Within r²SCAN+rVV10 with HSE06 band edges, GaAs(100) (F-43m) covered by TiPtGe(100) (F-43m), fit 2 is found to have a valence offset (film less substrate) of 0.148 eV and a conduction offset (film less substrate) of 0.347 eV.
InNbO4(110) (P2/c) covered by RbTmO2(10-14) (R-3m) was studied in r²SCAN+rVV10 with HSE06 band edges (remark: 4f levels left out), where its valence offset (film less substrate) equals 1.24 eV and its conduction offset (film less substrate) equals 1.49 eV.
BaSe(100) (Fm-3m) covered by Ba5Sb4(100) (Cmce) was studied in r²SCAN+rVV10 with HSE06 band edges, where its valence offset (film less substrate) equals 1.49 eV and its conduction offset (film less substrate) equals -0.463 eV.
FeBO3(0001) (R-3c) covered by SrMg2As2(0001) (P-3m1) was studied in r²SCAN+rVV10 with HSE06 band edges, where its valence offset (film less substrate) equals 2.22 eV and its conduction offset (film less substrate) equals 0.345 eV.
KHgF3(100) (Pm-3m) covered by Ba2PbO4(001) (I4/mmm), fit 2 was studied in r²SCAN+rVV10 with HSE06 band edges, where its valence offset (film less substrate) equals 1.20 eV and its conduction offset (film less substrate) equals 1.44 eV.
BaBiO3(111) (C2/m) covered by GaN(110) (F-43m) was studied in r²SCAN+rVV10 with HSE06 band edges, where its valence offset (film less substrate) equals -0.0953 eV and its conduction offset (film less substrate) equals 2.32 eV.
Within r²SCAN+rVV10 with HSE06 band edges, Gd3GaO6(110) (Cmc2_1) covered by ZrO2(100) (P4_2/nmc) (remark: 4f levels left out) is found to have a valence offset (film less substrate) of -0.397 eV and a conduction offset (film less substrate) of -0.0307 eV.
LaN(100) (Fm-3m) covered by GaP(100) (F-43m), fit 2 was studied in r²SCAN+rVV10 with HSE06 band edges, where its valence offset (film less substrate) equals 0.706 eV and its conduction offset (film less substrate) equals 2.28 eV.
Sr2TiO4(001) (I4/mmm) covered by SrZnF4(001) (I4_1/a) was studied in r²SCAN+rVV10 with HSE06 band edges, where its valence offset (film less substrate) equals -2.97 eV and its conduction offset (film less substrate) equals 1.15 eV.
Within r²SCAN+rVV10 with HSE06 band edges, ZnS(100) (F-43m) covered by CaNb2O6(110) (Pbcn), fit 2 is found to have a valence offset (film less substrate) of -2.78 eV and a conduction offset (film less substrate) of -0.900 eV.
Li2Te(110) (Fm-3m) covered by TiO2(110) (P4_2/mnm) was studied in r²SCAN+rVV10 with HSE06 band edges, where its valence offset (film less substrate) equals -2.45 eV and its conduction offset (film less substrate) equals -1.99 eV.
Si(111) (Fd-3m) covered by CdBr2(0001) (P6_3mc) was studied in r²SCAN+rVV10 with HSE06 band edges, where its valence offset (film less substrate) equals -2.63 eV and its conduction offset (film less substrate) equals 0.138 eV.
F-43m SiC(110) on I-42d CuGaSe2(110) was studied in r²SCAN+rVV10 with HSE06 band edges, where its valence offset (film less substrate) equals -1.15 eV and its conduction offset (film less substrate) equals -0.287 eV.
Within r²SCAN+rVV10 with HSE06 band edges, KCuO2(010) (Cmcm) covered by InSe(0001) (P6_3/mmc) is found to have a valence offset (film less substrate) of -0.263 eV and a conduction offset (film less substrate) of -2.08 eV.
Within r²SCAN+rVV10 with HSE06 band edges, SrBi2O4(100) (C2/m) covered by CdS(110) (F-43m) is found to have a valence offset (film less substrate) of 0.493 eV and a conduction offset (film less substrate) of -0.930 eV.
Within r²SCAN+rVV10 with HSE06 band edges, BeF2(10-10) (P3_121) covered by OsP2(010) (Pnnm) is found to have a valence offset (film less substrate) of 5.12 eV and a conduction offset (film less substrate) of -4.57 eV.